First-principles data

Calculations on atomic N adsorbed on dried amorphous SiO2, with strained, exposed Si and 1.4 free OH per nm² (coverage 0.69 per nm²) with rev-vdW-DF2//r²SCAN+rVV10 (remark: the same calculation in r2SCAN+rVV10 missed its lab check; one small patch, and a learned potential made the glass; the surface is metastable, as it has a lower form; a bond of the surface opens) yield an energy of adsorption, negative when adsorption is favorable of -2.02 eV and an adsorption energy using one-half the total energy of free N₂ as the zero of 3.14 eV.